Crystal	Space group	Case	Functional	Net spin moment of the cell [μB]	Largest spin moment on one atom [μB]
CaAl2Te4	Cccm, #66	Bi dopant on a Te site (Bi_{Te}) (site 2 of 2), substitution level 1/16	PBEsol	1	0.241